Simulation summary

Calculations on a C atom (bonded to H and 2 C; one of 5 alike) of intact adsorbed aniline on aminated m-HfO2(001) with 3.8 bridging NH2/nm² and 3.8 bridging OH/nm² (surface concentration Γ = 0.95 nm⁻²) with PBEsol ΔSCF on r²SCAN+rVV10 geometries (remark: not checked against measurements; the surface is metastable, as it has a lower form) yield a C 1s core-level shift (CLS) vs. C bonded to H and 2 C in gas-phase aniline, averaged over 5 such atoms of -0.53 eV. Calculations on a C atom (bonded to 2 H, N and C; one of 4 alike) of intact adsorbed Hf(NEtMe)4 on ZrO2(-111) (monoclinic, hydroxylated, bridging OH at 4.5 nm⁻²) (surface concentration Γ = 0.75 nm⁻²) with HSE06 ΔSCF on r²SCAN+rVV10 geometries (remark: not checked against measurements; at best metastable, as a reacted form is lower; a bond of the surface opens) yield a C 1s chemical shift referenced to the carbon atom bonded to 2 H, N and C in the free tetrakis(ethylmethylamido)hafnium molecule of -1.17 eV. Calculations on a C atom (bonded to H and 2 C; one of 5 alike) of intact adsorbed aniline on Al2O3(1-102) (α phase, clean surface) (surface concentration Γ = 0.82 nm⁻²) with HSE06 ΔSCF on r²SCAN+rVV10 geometries (remark: not checked against measurements) yield a C 1s core-level shift (CLS) vs. C bonded to H and 2 C in gas-phase aniline, averaged over 5 such atoms of 0.31 eV. Calculations on a C atom (bonded to 3 H and C) of intact adsorbed BuPO3H2 on amorphous SiO2 surface at a coverage of 4.1 F atoms per nm² (surface concentration Γ = 0.69 nm⁻²) with r²SCAN ΔSCF on r²SCAN+rVV10 geometries (remark: not checked against measurements; one small patch, and a learned potential made the glass; the surface is metastable, as it has a lower form) yield a core-level C 1s binding-energy shift (relative to C bonded to 3 H and C in gaseous BuPO3H2) of -0.01 eV, an initial-state part of the C 1s shift (relative to C bonded to 3 H and C in gaseous BuPO3H2) of 0.68 eV and a final-state (screening) part of the C 1s shift (relative to C bonded to 3 H and C in gaseous BuPO3H2) of -0.69 eV. Calculations on a C atom (bonded to 3 F, and to Ru of the surface) of intact adsorbed CF3 on (2×2)-O/Ru(0001) (0.25 ML, hcp hollow) (surface concentration Γ = 0.99 nm⁻²) with RPBE ΔSCF on r²SCAN+rVV10 geometries (remark: not checked against measurements) yield a work-function-corrected C 1s binding energy shift vs. C with 4 bonded H neighbours in CH4 vapour (Φ of the adsorbate-free surface added) of 3.03 eV.